- SnPtSe$_4$, 2D slab, +2% biaxial strain in its plane: PET-MAD-S 1.6 (machine-learned potential) energy relative to the unstrained structure 8.804 meV/atom, average in-plane stress (tensile positive) 1.637 N/m
- ZrI$_4$ in P2/c, No. 13, -1.2% uniaxial strain along [100]: PBE+D3(BJ) energy relative to the unstrained structure 0.335 meV/atom, uniaxial stress (+ tensile, − compressive) -0.196 GPa
- W4Ag in Fmmm, -1.2% biaxial strain in the (001) plane: MACE-MPA-0 (machine-learned potential) energy relative to the unstrained structure 6.549 meV/atom, mean in-plane normal stress in the tension-positive convention -5.482 GPa
- rock-salt NbC in Fm-3m, No. 225, +2.25% biaxial strain in the (001) plane: PET-OMat-S (machine-learned potential) energy relative to the unstrained structure 21.46 meV/atom, mean in-plane normal stress in the tension-positive convention 12.75 GPa
- Al$_4$P$_2$AsSb in Pmm2, No. 25, +0.5% uniaxial strain along [100]: DFT-PBE energy relative to the unstrained structure 0.182 meV/atom, uniaxial stress (+ tensile, − compressive) 0.521 GPa
- SiGe in Cc, No. 9, -2% biaxial strain in the (010) plane: DFT-PBEsol (remark: doubtful) energy relative to the unstrained structure 9.929 meV/atom
- WMo$_3$S$_8$ in Imm2, No. 44, -3% uniaxial strain along [001]: r2SCAN+D3(BJ) energy relative to the unstrained structure 11.94 meV/atom, uniaxial stress (+ tensile, − compressive) -7.181 GPa
- HfZrMo$_4$ in F-43m, No. 216, -1% uniaxial strain along [001]: CHGNet 0.3.0 (machine-learned potential) energy relative to the unstrained structure 0.191 meV/atom, uniaxial stress (+ tensile, − compressive) -0.289 GPa
- BaCaTi$_2$O$_6$ in Fm-3m, No. 225, +0.75% biaxial strain in the (111) plane: rigid-ion Morse (force field) energy relative to the unstrained structure 1.589 meV/atom, mean in-plane normal stress in the tension-positive convention 2.757 GPa
- HfSnS$_2$Se$_2$ in P3m1, No. 156, -4.5% biaxial strain in the (0001) plane, other dimensions held: PBE+D3(BJ) energy relative to the unstrained structure 50.64 meV/atom, mean in-plane normal stress in the tension-positive convention -8.307 GPa
- Ag4FCl3 in P4/mmm, +1% biaxial strain in the (110) plane, other dimensions held: SevenNet-0 (machine-learned potential) energy relative to the unstrained structure 0.868 meV/atom, mean in-plane normal stress in the tension-positive convention 0.639 GPa
- Cd$_3$ZnSe$_2$Te$_2$ in P3m1, No. 156, -3% uniaxial strain along [0001]: Stillinger-Weber (force field) energy relative to the unstrained structure 5.040 meV/atom, uniaxial stress (+ tensile, − compressive) -1.835 GPa
- InAlBi$_2$ in P-4m2, No. 115, +2.4% biaxial strain in the (001) plane: DFT (LDA) energy relative to the unstrained structure 6.584 meV/atom, mean in-plane normal stress in the tension-positive convention 1.234 GPa
- InGaNSb in Pmc2$_1$, No. 26, +2% uniaxial strain along [001]: PET-OMAD-S (machine-learned potential) energy relative to the unstrained structure 3.003 meV/atom, uniaxial stress (+ tensile, − compressive) 2.354 GPa
- Sn$_3$SeTe$_2$ in P-3m1, No. 164, -2.25% biaxial strain in the (0001) plane, other dimensions held: WC energy relative to the unstrained structure 11.35 meV/atom, mean in-plane normal stress in the tension-positive convention -2.856 GPa
- CsTaS$_3$ in P6$_3$mc, No. 186, -1% biaxial strain in the (0001) plane: PET-OMat-S (machine-learned potential) energy relative to the unstrained structure 0.553 meV/atom, mean in-plane normal stress in the tension-positive convention -0.299 GPa
- α-Si$_3$N$_4$ in P31c, No. 159, -1% uniaxial strain along [11-20]: DFT-PBEsol energy relative to the unstrained structure 1.142 meV/atom, uniaxial stress (+ tensile, − compressive) -3.321 GPa
- Ga$_2$TeSe in R3m, No. 160, -2.4% biaxial strain in the (0001) plane: DFT (LDA) energy relative to the unstrained structure 10.30 meV/atom, mean in-plane normal stress in the tension-positive convention -2.701 GPa
- Ga$_2$AlP$_3$ in I-4m2, No. 119, -1% biaxial strain in the (110) plane: GFN1-xTB (tight binding) energy relative to the unstrained structure 1.479 meV/atom, mean in-plane normal stress in the tension-positive convention -1.090 GPa
- bütschliite K$_2$CaC$_2$O$_6$, -1.5% biaxial strain in the (0001) plane: SCAN energy relative to the unstrained structure 2.940 meV/atom, mean in-plane normal stress in the tension-positive convention -2.159 GPa
- LaNi$_2$Zn in P6$_3$/mmc, No. 194, +3% biaxial strain in the (10-10) plane: MACE-MPA-0 (machine-learned potential) energy relative to the unstrained structure 11.16 meV/atom, mean in-plane normal stress in the tension-positive convention 3.400 GPa
- Zn8S2Se3Te3 in Pm, -3% biaxial strain in the (001) plane: CHGNet 0.3.0+D3(BJ) (machine-learned potential) energy relative to the unstrained structure 9.434 meV/atom, mean in-plane normal stress in the tension-positive convention -2.138 GPa
- GeSi2N4 in Pm, +2% biaxial strain in the (001) plane: DFT-PBE (remark: doubtful) energy relative to the unstrained structure 11.07 meV/atom
- In$_4$Te$_2$SeS in Fmm2, No. 42, -1% biaxial strain in the (010) plane: PET-OMat-S (machine-learned potential) energy relative to the unstrained structure 0.996 meV/atom, mean in-plane normal stress in the tension-positive convention -0.518 GPa